First-principles data

With PBE0, we obtain for GeTiO₃ (space group P4mm) a theoretical E_gap of 3.81 eV.
Calculations on intermetallic WIr₃ (space group Pm3̄m) with DFT-PBE yield a theoretical E_gap of 0.00 eV.